At the r2SCAN meta-GGA level, orthorhombic La2Al3Sn3 (Pmmm) shows a 5d-projected local density of states at the Fermi level per eV per lanthanum atom of 0.50, a 4f-projected local density of states at the Fermi level per eV per lanthanum atom of 0.16, a 3p-projected local density of states at the Fermi level per eV per aluminum atom of 0.34, a 5s-projected local density of states at the Fermi level per eV per tin atom of 0.080 and a 5p-projected local density of states at the Fermi level per eV per tin atom of 0.44.

According to r2SCAN meta-GGA, orthorhombic ZrIrZn (Cmcm) has a 4d-projected local density of states at the Fermi level per eV per zirconium atom of 0.49, a 5d-projected local density of states at the Fermi level per eV per iridium atom of 0.20 and a 3d-projected local density of states at the Fermi level per eV per zinc atom of 0.009.

At the r2SCAN meta-GGA level, orthorhombic SrCuZn2Ga (Imm2) shows a 4d-projected local density of states at the Fermi level per eV per strontium atom of 0.81, a 3d-projected local density of states at the Fermi level per eV per copper atom of 0.097, a 3d-projected local density of states at the Fermi level per eV per zinc atom of 0.010, a 4s-projected local density of states at the Fermi level per eV per gallium atom of 0.045 and a 4p-projected local density of states at the Fermi level per eV per gallium atom of 0.60.

According to r2SCAN meta-GGA, La2MgIr3Al4 (P-4m2) has a 5d-projected local density of states at the Fermi level per eV per lanthanum atom of 0.96, a 4f-projected local density of states at the Fermi level per eV per lanthanum atom of 0.11, a 5d-projected local density of states at the Fermi level per eV per iridium atom of 0.56 and a 3p-projected local density of states at the Fermi level per eV per aluminum atom of 0.69.

At the r2SCAN meta-GGA level, monoclinic Ag3SnI2F6 (C2/m) shows a 4d-projected local density of states at the Fermi level per eV per silver atom of 0.60, a 5s-projected local density of states at the Fermi level per eV per tin atom of 0.005, a 5p-projected local density of states at the Fermi level per eV per tin atom of 0.015, a 5p-projected local density of states at the Fermi level per eV per iodine atom of 1.34 and a 2p-projected local density of states at the Fermi level per eV per fluorine atom of 0.067.

At the r2SCAN meta-GGA level, tetragonal BaPdCuSi2 (I-4m2) shows a 5d-projected local density of states at the Fermi level per eV per barium atom of 0.58, a 4d-projected local density of states at the Fermi level per eV per palladium atom of 0.33, a 3d-projected local density of states at the Fermi level per eV per copper atom of 0.16 and a 3p-projected local density of states at the Fermi level per eV per silicon atom of 0.59.

At the r2SCAN meta-GGA level, orthorhombic Y3CoGe7 (Amm2) shows a 4d-projected local density of states at the Fermi level per eV per yttrium atom of 0.33, a 3d-projected local density of states at the Fermi level per eV per cobalt atom of 0.54, a 4s-projected local density of states at the Fermi level per eV per germanium atom of 0.044 and a 4p-projected local density of states at the Fermi level per eV per germanium atom of 0.22.

According to r2SCAN meta-GGA, La5AgSi2 (I4/mcm) has a 5d-projected local density of states at the Fermi level per eV per lanthanum atom of 1.13, a 4f-projected local density of states at the Fermi level per eV per lanthanum atom of 0.090, a 4d-projected local density of states at the Fermi level per eV per silver atom of 0.052 and a 3p-projected local density of states at the Fermi level per eV per silicon atom of 0.20.

According to r2SCAN meta-GGA, monoclinic V11FeB8 (P2/m) has a 3d-projected local density of states at the Fermi level per eV per vanadium atom of 0.51, a 3d-projected local density of states at the Fermi level per eV per iron atom of 0.52 and a 2p-projected local density of states at the Fermi level per eV per boron atom of 0.063.

At the r2SCAN meta-GGA level, rhombohedral BaMg2In4Ga (R-3m) shows a 5d-projected local density of states at the Fermi level per eV per barium atom of 0.61, a 5s-projected local density of states at the Fermi level per eV per indium atom of 0.11, a 5p-projected local density of states at the Fermi level per eV per indium atom of 0.39, a 4s-projected local density of states at the Fermi level per eV per gallium atom of 0.11 and a 4p-projected local density of states at the Fermi level per eV per gallium atom of 0.34.

According to r2SCAN meta-GGA, Ba2Pd3Si5 (Ibam) has a 5d-projected local density of states at the Fermi level per eV per barium atom of 0.44, a 4d-projected local density of states at the Fermi level per eV per palladium atom of 0.21 and a 3p-projected local density of states at the Fermi level per eV per silicon atom of 0.41.

At the r2SCAN meta-GGA level, tetragonal Nb4Ru5Al (P4/mmm) shows a 4d-projected local density of states at the Fermi level per eV per niobium atom of 0.88, a 4d-projected local density of states at the Fermi level per eV per ruthenium atom of 0.53 and a 3p-projected local density of states at the Fermi level per eV per aluminum atom of 0.13.

At the r2SCAN meta-GGA level, VFe2Ir (P4/mmm) shows a 3d-projected local density of states at the Fermi level per eV per vanadium atom of 0.66, a 3d-projected local density of states at the Fermi level per eV per iron atom of 0.70 and a 5d-projected local density of states at the Fermi level per eV per iridium atom of 0.40.

According to r2SCAN meta-GGA, cubic SrIrAs (P213) has a 4d-projected local density of states at the Fermi level per eV per strontium atom of 0.14, a 5d-projected local density of states at the Fermi level per eV per iridium atom of 0.25, a 4s-projected local density of states at the Fermi level per eV per arsenic atom of 0.010 and a 4p-projected local density of states at the Fermi level per eV per arsenic atom of 0.17.

According to r2SCAN meta-GGA, monoclinic Pd8AlTe2 (C2/m) has a 4d-projected local density of states at the Fermi level per eV per palladium atom of 0.27, a 3p-projected local density of states at the Fermi level per eV per aluminum atom of 0.27, a 5s-projected local density of states at the Fermi level per eV per tellurium atom of 0.048 and a 5p-projected local density of states at the Fermi level per eV per tellurium atom of 0.50.

According to r2SCAN meta-GGA, rhombohedral Ca3Mg7Cu2 (R-3m) has a 3d-projected local density of states at the Fermi level per eV per calcium atom of 0.79 and a 3d-projected local density of states at the Fermi level per eV per copper atom of 0.061.